Simulation summary

Au₂Ca₃As (P-3m1)
functional: r²SCAN
bulk modulus B: 51 GPa

Sc4RuIr2Sn (R-3m)
functional: r²SCAN
average Bader volume per Sc atom: 10.2 Å^3
average Bader volume per Ru atom: 22.2 Å^3
average Bader volume per Ir atom: 27.2 Å^3
average Bader volume per Sn atom: 24.7 Å^3